With DFT (r2SCAN), we obtain for the Os3Ti/Al2O3 interface (remark: a learned potential made the glass; this method failed a lab check: effective work function on HfO₂) an effective work function of 4.55 eV.
With DFT (r2SCAN), we obtain for the Ba3Al/SiO2 interface (remark: a learned potential made the glass) an effective work function of 2.79 eV and a work function of the parted electrode of 2.33 eV.
With DFT (r2SCAN), we obtain for the PbPt/ZrO2 interface (remark: a learned potential made the glass; this method failed a lab check: effective work function on HfO₂) an effective work function of 4.24 eV.
Calculations on the Mg3Ir/ZrO2 interface with DFT (r2SCAN) (remark: a learned potential made the glass; this method failed a lab check: effective work function on HfO₂) yield an effective work function of 3.56 eV.
With DFT (r2SCAN), we obtain for the Pt3Ir/HfSiO4 interface (remark: a learned potential made the glass; this method failed a lab check: effective work function on HfO₂) an effective work function of 5.37 eV.
Calculations on Sr3Pt on amorphous HfO2 with DFT (r2SCAN) (remark: a learned potential made the glass; this method failed a lab check: effective work function on HfO₂) yield an effective work function of 3.21 eV.
Calculations on the AuOs/Al2O3 interface with DFT (r2SCAN) (remark: a learned potential made the glass; this method failed a lab check: effective work function on HfO₂) yield an effective work function of 4.73 eV.
With DFT (r2SCAN), we obtain for Ir3Ni on amorphous ZrO2 (remark: a learned potential made the glass; this method failed a lab check: effective work function on HfO₂) an effective work function of 4.77 eV.
Calculations on the Ba/ZrO2 interface with DFT (r2SCAN) (remark: a learned potential made the glass; this method failed a lab check: effective work function on HfO₂) yield an effective work function of 3.59 eV.
With DFT (r2SCAN), we obtain for the Sb3Ti/HfO2 interface (remark: a learned potential made the glass; this method failed a lab check: effective work function on HfO₂) an effective work function of 4.27 eV.
Calculations on LaPd on amorphous HfO2 with DFT (r2SCAN) (remark: a learned potential made the glass; this method failed a lab check: effective work function on HfO₂) yield an effective work function of 3.41 eV.
With DFT (r2SCAN), we obtain for the Pt3Ni/HfSiO4 interface (remark: a learned potential made the glass; this method failed a lab check: effective work function on HfO₂) an effective work function of 5.28 eV.
Calculations on AuCu on amorphous HfO2 with DFT (r2SCAN) (remark: a learned potential made the glass; this method failed a lab check: effective work function on HfO₂) yield an effective work function of 4.38 eV.
Calculations on the FeMg/SiO2 interface with DFT (r2SCAN) (remark: a learned potential made the glass) yield an effective work function of 3.39 eV, a work function of the parted electrode of 3.42 eV and a unrelaxed work of separation of 1.34 J/m².
With DFT (r2SCAN), we obtain for IrTc on amorphous Al2O3 (remark: a learned potential made the glass; this method failed a lab check: effective work function on HfO₂) an effective work function of 4.56 eV.
With DFT (r2SCAN), we obtain for the Be3Ir/HfO2 interface (remark: a learned potential made the glass; this method failed a lab check: effective work function on HfO₂) an effective work function of 3.62 eV.